Calculated properties

r2SCAN-D4//ωB97X-D3(BJ) gives the gas-phase dissociative ionization e⁻ + SiH(NEt2)2 → Si(NEt2)2 + H⁺ + 2 e⁻ (remark: not checked against measurements) a thermochemical threshold at 0 K of 15.69 eV.
ωB97M-V//ωB97X-D3(BJ) predicts that the gas-phase dissociative ionization e⁻ + Sn(OEt) → Sn⁺ + OEt + 2 e⁻ (remark: not checked against measurements; a structure keeps a stray imaginary mode) has a thermochemical threshold at 0 K of 10.11 eV.
PBE0-D3(BJ)//ωB97X-D3(BJ) predicts that the dipolar dissociation (DD) channel e⁻ + OsO₂ → O⁻ + [OsO]⁺ + e⁻ (gas phase) (remark: not checked against measurements; a ground state's spin is unsure) has a thermochemical threshold at 0 K of 13.75 eV.
ωB97M-V//ωB97X-D3(BJ) predicts that the gas-phase dissociative ionization e⁻ + TiF2(NMe2)2 → TiF2(NMe2) + NMe2⁺ + 2 e⁻ (remark: not checked against measurements; a ground state's spin is unsure; the ion is taken intact, though it has a lower isomer) has a thermochemical threshold at 0 K of 11.83 eV.
B2GP-PLYP-D3(BJ)//ωB97X-D3(BJ) gives the gas-phase dissociative electron attachment e⁻ + InCl(NMe2)2 → InCl(NMe2)⁻ + NMe2 (remark: not checked against measurements) a thermochemical threshold at 0 K of -0.32 eV.
PBE0-D3(BJ)//ωB97X-D3(BJ) predicts that RuCl⁻ formation through loss of neutral NH₂ in DEA to gaseous RuCl(NH₂) (remark: not checked against measurements) has a thermochemical threshold at 0 K of 1.73 eV.
r2SCAN-D4//ωB97X-D3(BJ) predicts that the gas-phase dissociative ionization e⁻ + AlCl2(OCH2CF3) → AlCl(OCH2CF3) + Cl⁺ + 2 e⁻ (remark: not checked against measurements) has a thermochemical threshold at 0 K of 18.08 eV.
r2SCAN-D4//ωB97X-D3(BJ) gives the gas-phase dissociative electron attachment e⁻ + RhH(chd) → Rh(chd) + H⁻ (chd: 1,3-cyclohexadiene) (remark: not checked against measurements) a thermochemical threshold at 0 K of 2.42 eV.
r2SCAN-D4//ωB97X-D3(BJ) predicts that the ScCl₂(CO)⁺ + Cl + 2e⁻ channel in electron ionization of gaseous ScCl₃(CO) (remark: not checked against measurements) has a thermochemical threshold at 0 K of 11.88 eV.
B2GP-PLYP-D3(BJ)//ωB97X-D3(BJ) predicts that the gas-phase dissociative ionization e⁻ + GeS2 → GeS + S⁺ + 2 e⁻ (remark: not checked against measurements) has a thermochemical threshold at 0 K of 12.94 eV.
PBE0-D3(BJ)//ωB97X-D3(BJ) gives the gas-phase dipolar dissociation e⁻ + CdS → Cd⁺ + S⁻ + e⁻ (remark: not checked against measurements) a thermochemical threshold at 0 K of 7.77 eV.
r2SCAN-D4//ωB97X-D3(BJ) predicts that the gas-phase dissociative electron attachment e⁻ + Ta(NtBu)(NEtMe)2 → Ta(NEtMe)2 + NtBu⁻ (remark: not checked against measurements) has a thermochemical threshold at 0 K of 5.56 eV.
r2SCAN-D4//ωB97X-D3(BJ) predicts that the gas-phase ion-pair formation e⁻ + FeCp(CO)2 → Fe(CO)2⁺ + Cp⁻ + e⁻ (remark: not checked against measurements) has a thermochemical threshold at 0 K of 9.41 eV.
CCSD(T)//ωB97X-D3(BJ) predicts that the gas-phase ion-pair formation e⁻ + Si(O)MeCl → SiMeCl⁺ + O⁻ + e⁻ (remark: not checked against measurements) has a thermochemical threshold at 0 K of 13.34 eV.
B2GP-PLYP-D3(BJ)//ωB97X-D3(BJ) predicts that the gas-phase dissociative ionization e⁻ + ZnCl(hfac) → ZnCl⁺ + hfac + 2 e⁻ (hfac: hexafluoroacetylacetonato) (remark: not checked against measurements) has a thermochemical threshold at 0 K of 13.36 eV.
ωB97M-V//ωB97X-D3(BJ) gives RuCl(CO)₃⁻ formation through loss of neutral CO in DEA to gaseous RuCl(CO)₄ (remark: not checked against measurements) a thermochemical threshold at 0 K of -1.67 eV.